* electron-impact ion-pair formation from gas-phase GeHFCl giving GeHF⁺ and Cl⁻: B2GP-PLYP-D3(BJ)//ωB97X-D3(BJ) (remark: not checked against measurements) thermochemical threshold energy at 0 K 8.73 eV
* HfO₂ in the tetragonal P42/nmc structure with Sr replacing 6.25% of the cations, charge-balanced by vacancies on 3.12% of the O sites, clamped to the polar phase's (111) plane at +2% biaxial strain, in its own lowest orientation, one quasi-random Hf30Sr2O62 cell: r²SCAN+rVV10 (remark: the tetragonal cell is distorted, and is tetragonal only on average) volume per cation site 34.04 Å³, mean in-plane stress (positive if tensile) 3.2 GPa
* the gas-phase dissociative electron attachment e⁻ + FeCp(OH) → FeCp + OH⁻: r²SCAN-D4//ωB97X-D3(BJ) (remark: not checked against measurements; a ground state's spin is unsure) thermochemical threshold energy at 0 K 2.83 eV
* initially bare Mo(110), after adsorbing 1.2 F per nm², 0.84 nm² cell: r²SCAN+rVV10 (remark: from a provisional projection) mean ICOHP of the intact back bonds to Mo before the modification (surface Mo bonded to 1 F of the added atoms) -2.27 eV, mean ICOHP of the intact back bonds to Mo after the modification (surface Mo bonded to 1 F of the added atoms) -2.12 eV